Crystal; Space group; Theory; Formation energy [eV/atom]
HgPo; P3_121; r²SCAN+rVV10; -0.05
ScB3C3; Pm-3n; GGA-PBE; 0.07
RbNa5As2; Immm; HSEsol; -0.41
Rb8(O2)Br6; I4/mmm; r²SCAN+rVV10; -1.76